Crystal	Symmetry	Case	Method	Remark	Ionization potential [eV]	lab value
BiSbTe3	P21/m	sheet, 2 monolayers	HSEsol	-	5.1	-
low cristobalite (silicon(IV) oxide)	-	(001)-oriented surface, 8.8 Å thin film	PBE	-	8.0	SiO2 (amorphous): ionisation energy 9.4 eV
CdI2-type anhydrous magnesium chloride	-	sheet, 1L nanosheet	HSE06@PBE	-	9.2	-
Bi2S6SbY	Cm	sheet, 2 monolayers	vdW-DF-cx	doubtful	5.8	-
Si2N2O	-	(110) film, about 9 Å thick	PBE	-	6.7	-
PbSSnTe(11-20) surface	R3m	4.4 Å thin film	HSE06@PBE	-	5.1	-
cubic indium mononitride(110) surface	-	3.5 Å thin film	optB88-vdW	-	5.6	-
Al4As5Ga(100) surface	Imm2	4.1 Å thin film	PBE	-	5.5	-
CGe3Si3Sn(010) surface	Cm	3.8 Å thin film	rev-vdW-DF2	-	4.8	-
MgCdSe2	P63mc	(10-10) surface, 11.2 Å film	HSE06@PBE	-	6.3	-
hexagonal yttrium sesquioxide(0001) surface	P-3m1	17.7 Å thin film	LDA	-	6.7	-
niobium oxydiiodide	C2	sheet, 1L nanosheet	HSE06@PBE	-	5.5	-
AlBN2	-	(11-20) film, ~7 Å thick, indexed on the ordered crystal's axes	PBEsol	-	5.0	-
Al4Ga2S3Se3	-	sheet	r²SCAN	-	6.2	-
Hg5S2Se2Te(100) surface	Imm2	4.3 Å thin film	PBE	-	5.1	-
S6Sn2Zr	-	sheet	revPBE	-	6.6	-